LAK on r2SCAN geometries run on low-density non-crystalline InGaZnO4 (mass density 5.24 g/cm³), O atom (neighbours Ga at 1.81 Å (which has 2 O), Zn at 1.95 Å (4 O), Zn at 1.96 Å (4 O); 2.84 Å from the defect) at an O vacancy holding one H (charge -1; as H on metal; the missing O was bonded to 2 Ga and 1 Zn; nearest metals Ga at 1.7 Å, Ga at 1.8 Å, Zn at 3.1 Å, Zn at 3.3 Å and In at 3.4 Å) (remark: such values missed their lab check; a learned potential made the glass; metals trap two of the electrons, and in HSE06 such forms are almost never as stable as charge +1) finished: quadrupole coupling C_Q of ¹⁷O = -3.87 MHz, field-gradient asymmetry η = 0.61
HSE06 on r2SCAN geometries run on amorphous indium-gallium oxide (3:1 In:Ga), O atom (bonded to 2 In and 1 Ga; 2.91 Å from the defect) at an O vacancy holding two H (charge 0; as two H on metals; the missing O was bonded to 1 In and 2 Ga; nearest metals Ga at 1.9 Å, Ga at 2.0 Å, In at 2.3 Å, In at 3.2 Å and Ga at 3.2 Å) (remark: such values missed their lab check; a learned potential made the glass) finished: quadrupole coupling C_Q of ¹⁷O = 5.04 MHz
r²SCAN run on amorphous indium-gallium oxide (1:2 In:Ga), O atom (bonded to 1 In and 2 Ga; 2.74 Å from the defect) at interstitial H (charge -1; as H on metal; nearest metals Ga at 1.8 Å, In at 1.9 Å, In at 2.7 Å, Ga at 2.9 Å and Ga at 3.4 Å) (remark: such values missed their lab check; a learned potential made the glass; usually not the lowest form at this charge) finished: quadrupole coupling C_Q of ¹⁷O = 3.40 MHz, field-gradient asymmetry η = 0.53
r²SCAN run on amorphous 1:3:2 indium-gallium-zinc oxide, O atom (bonded to 1 In, 2 Ga and 1 Zn; 2.74 Å from the defect) at interstitial H (charge -1; as a hydroxyl; nearest metals Zn at 2.4 Å, Zn at 2.5 Å, Ga at 2.5 Å, Zn at 2.8 Å and In at 3.1 Å) (remark: such values missed their lab check; a learned potential made the glass; metals trap two of the electrons, and in HSE06 such forms are almost never as stable as charge +1; includes a lasting rearrangement of the glass) finished: quadrupole coupling C_Q of ¹⁷O = -2.85 MHz, field-gradient asymmetry η = 0.68
r2SCAN with semicore states run on amorphous 2:1:1 indium-gallium-zinc oxide, O atom (bonded to 2 In and 2 Ga at 1.99 to 2.17 Å), defect-free, quenched sample 2 (remark: such values missed their lab check; a learned potential made the glass) finished: quadrupole coupling C_Q of ¹⁷O = 1.94 MHz
LAK on r2SCAN geometries run on amorphous 10:1:1 indium-gallium-zinc oxide, O atom (bonded to 4 In; 3.30 Å from the defect) at an O vacancy (charge +2; the missing O was bonded to 3 In; nearest metals In at 1.9 Å, In at 2.2 Å, In at 2.6 Å, In at 3.5 Å and In at 3.7 Å) (remark: such values missed their lab check; a learned potential made the glass; the structure isn't a minimum in HSE06; includes a lasting rearrangement of the glass) finished: quadrupole coupling C_Q of ¹⁷O = -1.55 MHz
r²SCAN run on amorphous 3:1:2 indium-gallium-zinc oxide, O atom (bonded to 3 In and 1 Zn at 2.00 to 2.33 Å), defect-free, quenched sample 3 (remark: such values missed their lab check; a learned potential made the glass) finished: quadrupole coupling C_Q of ¹⁷O = -2.10 MHz, field-gradient asymmetry η = 0.79